Bi₄BaRb₃O₁₂ (P4/mmm), element: O
functional: DFT (r2SCAN)
mean screening shift of the O 1s core level: 0.51 eV

ScAuO₂ (R-3m)
functional: DFT (r2SCAN)
mean screening shift of the O 1s core level: 1.17 eV